Calculated properties

LiNd2OsO6 in P21/c
functional: r2SCAN shifted to the HSE06 gap
RI at 589 nm (4° from the c axis): 2.26
real part of the refractive index at 589 nm with the electric field 37° off the a axis: 2.31
refractive index n at 17° from [010] (λ = 589 nm): 2.40

CoCa2SbO6 in P2_1/c, #14
functional: r2SCAN+U shifted to the HSE06 gap
RI at 589 nm (44° from the c axis): 2.14
b-axis refractive index at 589 nm: 2.22
real part of the refractive index at 589 nm with the electric field 10° off the a axis: 2.27

MgAg2GeS4 in Pmn2_1, #31
functional: r2SCAN shifted to the HSE06 gap
RI at 589 nm (along a): 2.45
b-axis refractive index at 589 nm: 2.52
refractive index n_c at 589 nm: 2.52

AgKSeF6 in P312, #149
functional: r2SCAN shifted to the HSE06 gap
refractive index for 589 nm light polarised normal to the c axis: 1.63
refractive index n_c at 589 nm: 1.58

TiGa2O5 in Cmcm, #63
functional: r2SCAN shifted to the HSE06 gap
RI at 589 nm (along a): 2.03
b-axis refractive index at 589 nm: 2.05
refractive index n_c at 589 nm: 2.08

PtHgMgO4 in Imma, #74
functional: r2SCAN shifted to the HSE06 gap
RI at 589 nm (along a): 2.30
b-axis refractive index at 589 nm: 2.60
refractive index n_c at 589 nm: 2.42

MoN2 in P-6m2
functional: r2SCAN shifted to the HSE06 gap
refractive index for 589 nm light polarised normal to the c axis: 4.46
refractive index n_c at 589 nm: 3.98

In2NpI4Br2 in C2/m
functional: r2SCAN+rVV10 shifted to the HSE06 gap
RI at 589 nm (39° from the c axis): 2.49
b-axis refractive index at 589 nm: 2.50
real part of the refractive index at 589 nm with the electric field 50° off the a axis: 2.73

KTl2ReF8 in P2/m
functional: r2SCAN shifted to the HSE06 gap
real part of the refractive index at 589 nm with the electric field 32° off the a axis: 1.62
b-axis refractive index at 589 nm: 1.76
RI at 589 nm (36° from the c axis): 2.31

triclinic bikitaite (Li2Al2Si4O11(OH)2·H2O)
functional: r2SCAN shifted to the HSE06 gap
refractive index n at 30° from [010] (λ = 589 nm): 1.51
real part of the refractive index at 589 nm with the electric field 36° off the a axis: 1.52
RI at 589 nm (33° from the c axis): 1.53

SnBaF4 in P4/nmm, #129
functional: r2SCAN+rVV10 shifted to the HSE06 gap
refractive index for 589 nm light polarised normal to the c axis: 1.84
refractive index n_c at 589 nm: 1.75

InCd2Cs3Br8 in P-3m1, #164
functional: r2SCAN+rVV10 shifted to the HSE06 gap
refractive index for 589 nm light polarised normal to the c axis: 1.94
refractive index n_c at 589 nm: 2.03

NiZnBaF7 in P2_1/c, #14
functional: r2SCAN+U shifted to the HSE06 gap
b-axis refractive index at 589 nm: 1.63
real part of the refractive index at 589 nm with the electric field 6° off the a axis: 1.67
refractive index (589 nm, nearly ⊥ ab plane): 1.79

V2RbO6H in C2/c, #15
functional: r2SCAN shifted to the HSE06 gap
refractive index n_c at 589 nm: 1.77
n(589 nm) for E ⊥ bc: 1.84
b-axis refractive index at 589 nm: 1.85

C4H5BK2O7 in P212121
functional: r2SCAN+rVV10 shifted to the HSE06 gap
RI at 589 nm (along a): 1.55
b-axis refractive index at 589 nm: 1.70
refractive index n_c at 589 nm: 1.57

IrH7F12 in C2/m
functional: r2SCAN+rVV10 shifted to the HSE06 gap
RI at 589 nm (31° from the c axis): 1.52
refractive index n at 18° from [010] (λ = 589 nm): 1.54
real part of the refractive index at 589 nm with the electric field 45° off the a axis: 1.58

ZnS2O6·6H2O in P-1, #2
functional: r2SCAN+rVV10 shifted to the HSE06 gap
RI at 589 nm (37° from the c axis): 1.51
refractive index n at 37° from [010] (λ = 589 nm): 1.52
refractive index n at 53° from [010] (λ = 589 nm): 1.54

Bi2SrB4O10 in P-1, #2
functional: r2SCAN shifted to the HSE06 gap
refractive index n at 8° from [010] (λ = 589 nm): 1.89
real part of the refractive index at 589 nm with the electric field 47° off the a axis: 1.94
RI at 589 nm (26° from the c axis): 1.96

K2CsI3 in Immm, #71
functional: r2SCAN shifted to the HSE06 gap with spin–orbit coupling
RI at 589 nm (along a): 1.75
b-axis refractive index at 589 nm: 1.76
refractive index n_c at 589 nm: 1.76

HgCN2 in P2_1/c, #14
functional: r2SCAN+rVV10 shifted to the HSE06 gap
RI at 589 nm (9° from the c axis): 1.82
b-axis refractive index at 589 nm: 2.06
refractive index nearly perpendicular to (100) at a wavelength of 589 nm: 2.60

PuBaRb2O5 in Immm, #71
functional: r2SCAN shifted to the HSE06 gap
RI at 589 nm (along a): 1.90
b-axis refractive index at 589 nm: 1.96
refractive index n_c at 589 nm: 1.93

K3Bi2P3O12 in C2/c, #15
functional: r2SCAN shifted to the HSE06 gap with spin–orbit coupling
real part of the refractive index at 589 nm with the electric field 44° off the a axis: 1.84
RI at 589 nm (19° from the c axis): 1.86
b-axis refractive index at 589 nm: 1.86

Cs2TiO8P2 in P2_12_12_1, #19
functional: r2SCAN shifted to the HSE06 gap
RI at 589 nm (along a): 1.61
b-axis refractive index at 589 nm: 1.62
refractive index n_c at 589 nm: 1.67

LaNaTe2O8 in I-4, #82
functional: r2SCAN shifted to the HSE06 gap
refractive index for 589 nm light polarised normal to the c axis: 1.93
refractive index n_c at 589 nm: 1.90